{"compound": "(2×2)-O_fcc/Ir(111) at θ_O = 0.25", "system": "surface Ir atom (bonded to 9 Ir, and to 2 C of the adsorbate; 1.1 Å below the adsorbate-free surface's top heavy atom; one of 2 alike) beside intact adsorbed benzene, coverage 0.98 per nm²", "method": "PBEsol ΔSCF on r²SCAN+rVV10 geometries", "remark": "its lab check passed, but had no case like this; a bond of the surface opens", "Ir 4f7/2 BE (vs. E_F, one-point calibration to experiment) [eV]": 60.70, "ΔBE(Ir 4f7/2) vs. the substrate peak [eV]": -0.10}